DFT results

According to PBEsol on HSE06 geometries, a vacancy of O next to a vacancy of O in monoclinic HfO2 in P21/c (charge +1, spin 1/2, on the O site with 4 Hf at a mean 2.20 Å and the O site with 3 Hf at a mean 2.08 Å, about C1 symmetry, nucleus: Hf with 6 O at 2.03 to 2.22 Å, with the most spin) (remark: hardly checked against measurements for such a metal; the orbital term is left out, and may be large; the isotropic part lacks core polarization) has an isotropic component of the ¹⁷⁷Hf hyperfine tensor of 119 MHz and an axial part (A∥ − A_iso)/2 of the ¹⁷⁷Hf hyperfine tensor of 10.8 MHz.